Simulation summary

Q: What does r2SCAN give for monoclinic BGaH3KO10P2 (C2/c)?
A: The effective mass of electrons at an angle of 4° to the crystallographic c axis is 0.46 m_e, the electron mass parallel to the b-axis is 0.51 m_e and the m_e* at 4° from the (100) plane normal is 0.71 m_e.